Calculated properties

With r²SCAN, we obtain for hexagonal LaSb2As3 (space group P-6m2) an average DOS within approximately ±0.4 eV of the Fermi level of 0.344 states/eV per atom.
With PBEsol, we obtain for arsenic on the carbon site in orthorhombic CoMnCTe (space group Pmn21) (site fraction 1/8) an average DOS within approximately ±0.4 eV of the Fermi level of 0.679 states/eV per atom, a spin polarization around the Fermi energy of -9.73 %, a net magnetic moment of the simulation cell (spin only) of 16.19 Bohr magnetons and a highest spin magnetic moment among all atomic sites of 2.315 Bohr magnetons.